Simulation summary

compound; system; method; remark; quadrupole coupling C_Q of ¹¹⁵In [MHz]
low-density amorphous structure of InGaZnO4 at 5.53 grams per cubic centimetre; "In atom (bonded to 5 O; 3.31 Å from the defect) at interstitial H (charge -1; as a hydroxyl; nearest metals Zn at 2.4 Å, Zn at 2.6 Å, In at 2.8 Å, Zn at 3.2 Å and In at 3.3 Å)"; LAK on r2SCAN geometries; "such values missed their lab check, which had only other elements; a learned potential made the glass; metals trap two of the electrons, and in HSE06 such forms are almost never as stable as charge +1"; -168